Calculated properties

Formula & Space group & Functional & Result \\
\hline
CrWO3 & P21/c, No. 14 & r²SCAN+U & b-axis hole effective mass 6.2 mₑ; hole eff. mass (2° from c) 27 mₑ \\
dibarium trisilicate & P21/c, No. 14 & r2SCAN & density-of-states mass of conduction electrons 0.48 mₑ; effective density of states for electrons at T = 300 K 8.3e+18 cm⁻³; energy difference between the first and second conduction bands 0.82 eV; hole effective mass 49 mₑ; effective hole mass for density of states calculations 14 mₑ; effective density of states in the valence band at 300 K 1.3e+21 cm⁻³ \\
cesium hexafluoroiodate(V) & R-3, No. 148 & r2SCAN & conduction-band effective mass 3.60 mₑ \\
C36H42Cr & C2 & r²SCAN+rVV10 & m_e* at 22° from the ab-plane normal 4.1 mₑ; effective electron mass in the b direction 19 mₑ \\
La2NiPd3Al2 & P3m1, No. 156 & r2SCAN & calculated band gap E_g 0.00 eV \\
AgAuTa2S4 & P-3m1 & r2SCAN & interband contribution to ε_2 at 0.5 eV 0.00; interband contribution to ε_2 at 0.75 eV 2.2; interband contribution to ε_2 at 1 eV 9.6; interband contribution to ε_2 at 1.25 eV 11; interband contribution to ε_2 at 1.5 eV 11; interband contribution to ε_2 at 2 eV 13 \\
Ba6Sb2NSe & P21/c, No. 14 & r²SCAN+rVV10 & DOS at E_F with SOC 0.38 per eV per atom \\
TlBa2LaCu2O7 & Pmm2, No. 25 & r²SCAN+U & lanthanum electric field gradient (V_zz) -11.2 ×10²¹ V/m²; (V_xx − V_yy)/V_zz at the La site 0.00; La quadrupolar coupling magnitude 55.6 MHz; max. NQR freq. (La) 11.9 MHz; copper electric field gradient (V_zz) -9.02 ×10²¹ V/m²; (V_xx − V_yy)/V_zz at the Cu site 0.04 \\